First-principles data

When a T-phase (P42/nmc) HfO$_{2}$ (101) film with 5 layers of metal ions and vacuum on both sides (hkl in the 3.6 × 3.6 × 5.2 Å cell setting, 1 H$_{2}$O/45 Å² adsorbed on each face) is calculated with r2SCAN+rVV10 (remark: not checked against measurements), the surface stress along the cell's 7.13 Å edge (positive if tensile) is 2.06 N/m, the surface stress perpendicular to the cell's 7.13 Å edge (positive if tensile) is 3.64 N/m and the magnitude of the shear surface stress along the cell's 7.13 Å edge is 0.04 N/m.